DFT results

[Fe(C3H4N2)(H2O)5]²⁺(aq) ⇌ [Fe(C3H4N2)(OH)(H2O)4]⁺(aq) + H⁺(aq), ligand, in any protonation state: pyrazole by PBE0-D3(BJ)/SMD//B3LYP-D4 with 12 explicit outer waters (remark: the same calculation in ωB97M-V/SMD missed its lab check; the method's mean absolute error on like measurements is 2.2 log units) → pK_a at 25 °C 5.3
aqueous deprotonation step [CoF4(H2O)2]⁻ → [CoF4(OH)(H2O)]²⁻ + H⁺ by r2SCAN-D4/SMD//B3LYP-D4 with 12 explicit outer waters (remark: the same calculation in ωB97M-V/SMD missed its lab check; the method's mean absolute error on like measurements is 2.6 log units) → pK_a at 25 °C 6.2
aqueous deprotonation step [Si(C6H4O2)(OH)3]⁻ → [SiO(C6H4O2)(OH)2]²⁻ + H⁺, ligand, in any protonation state: catecholate by PBE0-D3(BJ)/SMD//B3LYP-D4 with 12 explicit outer waters (remark: the same calculation in ωB97M-V/SMD missed its lab check; the method's mean absolute error on like measurements is 2.2 log units) → pK_a at 25 °C 9.3
the aqueous equilibrium HCN ⇌ CN⁻ + H⁺, ligand, in any protonation state: cyanide by ωB97M-V/C-PCM//B3LYP-D4 with no outer waters and a literature proton hydration energy (remark: the same calculation in ωB97M-V/SMD missed its lab check) → pK_a at 25 °C 8.6